Simulation summary

The point defect N_i (q = 0) in BaAuZnIn (R3m, #160) (32-atom cell, from the pure elements) was studied in SevenNet-l3i5 (machine-learned potential), where its formation energy equals 0.10 eV.

Sr6Ca11LuAs12 (P31m) was studied in HSE06, where its calculated widest gap near the Fermi level equals 2.183 eV and its calculated gap between filled and empty levels equals 0.000 eV.

Within TM, YSc2Hf3CN5 (Cm, #8) is found to have a density of states within about 0.4 eV of the Fermi level of 0.186 states/eV per atom.

The (100) facet of LaRhNiP2 (P4/nmm, #129) (6.1 Å film) was studied in r²SCAN, where its density of states within about 0.2 eV of the Fermi level equals 0.486 states/eV per atom.

LaScNiS3 (P21/m, #11) was studied in r²SCAN, where its shortest distance between two atoms equals 2.249 Å.

Within PBEsol, Mn4Al3 (I4/mmm) is found to have a lattice constant a of 2.813 Å, a lattice constant c of 20.72 Å, a density of 6.091 g/cm³, a mean distance to the nearest neighbour of 2.419 Å and a shortest distance between two atoms of 2.392 Å.

L21 NbRu2Al was studied in LDA, where its density of states within about 0.4 eV of the Fermi level equals 0.126 states/eV per atom.

Within r²SCAN, Ni3AgAl4 (R3m, #160) is found to have a density of states within about 0.2 eV of the Fermi level of 0.596 states/eV per atom, a spin polarisation near the Fermi level of -44.06 % and a largest spin moment on one atom of 0.849 μB.